crystal	symmetry	case	theory	result
Na2Cu2TeO6	#12	-	r2SCAN and HSE06	highest polar LO phonon frequency 731 cm⁻¹
ilmenite-type TiSnO3	#148	at 600 K	r2SCAN+rVV10	median free path ℓ of the phonons that carry heat 64 nm; median v_g of heat-carrying phonons 3.0 km/s; median heat-carrier lifetime 20 ps